DFT results

As2 Cu1 Y2 (P6<sub>3</sub>/mmc, No. 194), (11-20) facet, d<sub>slab</sub> = 4.1 Å by SOGGA => density of states within about 0.2 eV of the Fermi energy 0.645 states/eV per atom
Ti2Nb2CN3 (C2/m), (010) surface, 7.6 Å film by r²SCAN+SOC => density of states within about 0.2 eV of the Fermi energy 0.408 states/eV per atom
MgMnGe (P4/nmm), (100) surface, 5.7 Å film by GGA-PBEsol => density of states within about 0.2 eV of the Fermi energy 0.687 states/eV per atom, spin polarisation near the Fermi level -11.40 %, maximum site-projected spin moment 2.688 μB
FePt8, (100) film, about 8 Å thick ({110} on the underlying cubic axes), with Pd for the outermost Pt by GGA-PBEsol => density of states within about 0.2 eV of the Fermi energy 1.242 states/eV per atom, spin polarisation near the Fermi level -14.40 %, maximum site-projected spin moment 3.317 μB
Ca1 Ga4 V2 (I4/mmm, No. 139), (101) facet, d<sub>slab</sub> = 12.1 Å by HISS => density of states within about 0.2 eV of the Fermi energy 0.454 states/eV per atom
Cu1 In2 Ni2 (P3m1, No. 156), (11-20) facet, d<sub>slab</sub> = 4.2 Å by DFT-LDA => density of states within about 0.2 eV of the Fermi energy 0.687 states/eV per atom
Mo2 Ni1 Rh1 (Pmmm, No. 47), (110) facet, d<sub>slab</sub> = 4.4 Å by vdW-DF-cx => density of states within about 0.2 eV of the Fermi energy 1.043 states/eV per atom
Sc3PTe (P21/m), (010) surface, 5.8 Å film by DFT-LDA => density of states within about 0.2 eV of the Fermi energy 1.187 states/eV per atom
HfTiInN (P-3m1), (10-10) surface, 8.2 Å film by HSE12 => density of states within about 0.2 eV of the Fermi energy 0.501 states/eV per atom
Al4 Ir1 Ni2 Pt1 (I4mm, No. 107) by OFR2 => density of states within about 0.2 eV of the Fermi energy 0.456 states/eV per atom
Ca1 In2 Pd1 (Cmcm, No. 63) by GGA-PBEsol => density of states within about 0.2 eV of the Fermi energy 0.412 states/eV per atom, isotropic shear modulus μ (Hill approximation) 29.17 GPa, Young's modulus (Voigt–Reuss–Hill average) 76.65 GPa, ν<sub>VRH</sub> 0.314, isotropic aggregate V<sub>P</sub> 3.906 km s⁻¹, isotropic aggregate V<sub>S</sub> 2.034 km s⁻¹
HfGe, (001) film, about 10 Å thick, with Si for the outermost Ge by HSE => density of states within about 0.2 eV of the Fermi energy 0.213 states/eV per atom
Al1 Co2 Ni1 (I-4m2, No. 119), (100) facet, d<sub>slab</sub> = 9.1 Å by mBEEF => density of states within about 0.2 eV of the Fermi energy 0.640 states/eV per atom, spin polarisation near the Fermi level -42.24 %, maximum site-projected spin moment 1.824 μB
Ca2Pd6Si (R-3m), (0001) surface, 15.1 Å film by HSE => density of states within about 0.2 eV of the Fermi energy 0.290 states/eV per atom
Al4 Ba1 Ga2, thin (110)-oriented layer, approximately 9 Å thick, indexed in the ordered unit cell, with In on the outermost Ga sites by GGA-PBEsol (remark: doubtful) => density of states within about 0.2 eV of the Fermi energy 0.380 states/eV per atom
Sr1 Zn1 (Pnma, No. 62), (001) facet, d<sub>slab</sub> = 6.2 Å by HSE (remark: doubtful) => density of states within about 0.2 eV of the Fermi energy 0.528 states/eV per atom